Calculated properties

Compound & Space group & Case & Theory & Remark & Unstable stacking energy, atoms relaxed laterally as well as along the fault normal [mJ/m²] \\
\hline
SiC & P63mc & slip by 1/3[2-1-10] on (0001), 4H polytype, in the shuffle set, under 3% compressive strain along the plane's normal, counting the work against that constant stress & PBEsol on r²SCAN geometries & not checked against measurements & 3676 \\